Compound; System; Functional; Silicon–carbon separation along the bond to the leaving group [Å]; Imaginary frequency magnitude [cm^-1]
second transition state in the aqueous cleavage of the Si-C bond of Si(OSiH3)2(OH)-CH3 (a cluster model of a low-k organosilicate) by acid hydrolysis with H3O⁺; "3 further explicit waters, etchant at 1 mol/L, dissociative path; at this point: Si-C forms and H transfer"; B3LYP-D4/C-PCM; 2.562; 306
second transition state in the aqueous cleavage of the Si-C bond of Si(OH)3-C≡CH (a cluster model of a low-k film, as made or after a plasma) by F⁻; "3 further explicit waters, etchant at 1 mol/L, associative path; at this point: Si-C breaks"; B3LYP-D4/C-PCM; 2.643; 158